First-principles data

In3Y4Fe2 (space group P2/m) by DFT (PBEsol) => ΔH_f -0.36 eV per atom
WVSTe3 (space group P3m1) by vdW-DF-cx => magnetization M 0.13 μ_B/atom